DFT results

compound; space group; case; method; result
BeMgSi2P4; I-4; substitutional Sb impurity at the Si site (site 2 of 2), substituted fraction x = 1/10; LAK; "cell spin magnetic moment 0.999 Bohr magnetons; highest spin magnetic moment among all atomic sites 0.099 Bohr magnetons"
PdPt6Fe; P4/mmm; -; r²SCAN; "DOS near EF (about ±0.4 eV) 0.909 states/eV per atom; spin polarization near EF -7.24 %; highest spin magnetic moment among all atomic sites 3.494 Bohr magnetons"
SnAg2BeTe4(1 0 0) surface; I-42m; film 6.1 angstroms in thickness; HSE; calculated energy band gap 1.08 eV
Ni2Co3Fe2; -; (100)-oriented film, thickness ≈ 8 Å, indices referred to the ordered cell, Mn substituted for the outermost Fe; GGA-PBEsol; net spin moment 1.84 μ_B/atom
Cu2AgI4; P-42m; neutral native I interstitial, calculated in a cell of 28 atoms; GGA-PBEsol; DOS near EF (about ±0.4 eV) 0.664 states/eV per atom
ZnPd3Mg2; P4/mmm; -; PET-OMat-S (machine-learned potential); "Hill shear modulus 41.07 GPa; Hill Young's modulus EH 109.1 GPa; elastic stiffness constant C11 149.9 GPa; elastic stiffness constant C12 72.93 GPa; elastic stiffness constant C13 95.76 GPa; elastic stiffness constant C33 124.8 GPa"
GdIr2; Fd-3m; Hf substituting for Gd, 1 in 8; r²SCAN; "DOS near EF (about ±0.4 eV) 0.710 states/eV per atom; spin polarization near EF 7.86 %; cell spin magnetic moment 49.44 Bohr magnetons; highest spin magnetic moment among all atomic sites 6.843 Bohr magnetons"
Al2Co2Ti(11-20) surface; R3m; film 8.2 angstroms in thickness; GGA-PBEsol; "average nearest-neighbor distance ⟨dNN⟩ 2.304 Å; vertical distance between the film's topmost and bottommost nuclei 7.415 Å; min. internuclear distance 2.171 Å"
BiCa4Te2Br; I4/mmm; substitutional Sb impurity at the Te site, substituted fraction x = 1/10; r2SCAN+D4; substitution energy E_sub 2.27 eV
InGeTe3; P21/m; -; GGA-PBEsol; calculated energy band gap 0.00 eV
PtZr2Si2Ge; Pmn2_1; -; r2SCAN+SOC; DOS near EF (about ±0.4 eV) 0.330 states/eV per atom
AlNiZr; P-62m; -; r²SCAN; enthalpy of formation -0.69 eV per atom